Simulation summary

Task: estimate the r2SCAN result for PrMn<sub>2</sub>Si<sub>2</sub> in I4/mmm, #139.
Answer: formation energy -0.61 eV/atom

Q: What does r2SCAN give for TiTa<sub>8</sub> in I4/mmm, #139?
A: The formation energy is 0.03 eV/atom.

Task: estimate the rev-vdW-DF2 result for TaSe<sub>5</sub> in Cmcm, #63.
Answer: formation energy -0.39 eV/atom

Q: What does HSEsol give for Sr<sub>2</sub>PtB<sub>10</sub> in Pbam, #55?
A: The formation energy is -0.48 eV/atom.

Q: What does r2SCAN give for GeV<sub>4</sub>Se<sub>4</sub>S<sub>4</sub> in F-43m, #216?
A: The formation energy is -0.96 eV/atom.

Task: estimate the HSE06 result for Ag<sub>2</sub>HgSiSe<sub>4</sub> in Pmn2<sub>1</sub>, #31.
Answer: formation energy -0.38 eV/atom

Task: estimate the r2SCAN result for Ag2Al5 in R-3m.
Answer: formation energy -0.01 eV/atom

Task: estimate the r2SCAN+U result for manganese antimonate (MnSb<sub>2</sub>O<sub>6</sub>) in P321, #150.
Answer: formation energy -1.79 eV/atom